Formula	Space group	System	Functional	Remark	Average DOS within approximately ±0.4 eV of the Fermi level [states/eV per atom]
Nb5SrO8	P4/m, no. 83	Zr_Nb defect (4-fold site), 1 in every 10 substituted	r2SCAN+SOC	doubtful: the average over energy may be far from the value at the Fermi level itself, and can even change the other way	0.199